Computed values

NbNi7 (P-6m2)
functional: PBEsol
formation energy from the elements: -0.12 eV/atom

Ag3RbI6 (Cmmm, no. 65)
functional: PET-MAD-S 1.6 (machine-learned potential)
formation energy from the elements: -0.62 eV/atom

Zn6Sc2Ca (P6/mmm, no. 191)
functional: MACE-MPA-0 (machine-learned potential)
formation energy from the elements: -0.31 eV/atom

GePoTe (P2_1/m, no. 11)
functional: HSE06
remark: doubtful: it includes the strain energy of another functional's geometry
formation energy from the elements: 0.09 eV/atom

Ir3NbTaCa (I4/mmm, no. 139)
functional: HSE06
remark: doubtful: it includes the strain energy of another functional's geometry
formation energy from the elements: -0.51 eV/atom

BaFe3O4 (Cmmm)
functional: PBEsol
formation energy from the elements: -1.41 eV/atom

Sc2Y2O (P4/mmm, no. 123)
functional: r²SCAN
formation energy from the elements: -1.25 eV/atom

Pb5SiC4 (R3m, no. 160)
functional: rev-vdW-DF2
formation energy from the elements: 0.79 eV/atom

Zn4InAlO7 (P63/mmc)
functional: MACE-MPA-0 (machine-learned potential)
formation energy from the elements: -1.90 eV/atom

ordered Ge0.6Si0.4 (Imma, no. 74)
functional: PBEsol
formation energy from the elements: 0.01 eV/atom

FeTe (Cmcm)
functional: AM05
formation energy from the elements: 0.21 eV/atom

NbCrPt6 (P-6m2)
functional: PBEsol
remark: doubtful: two programs disagree under PBEsol
formation energy from the elements: -0.42 eV/atom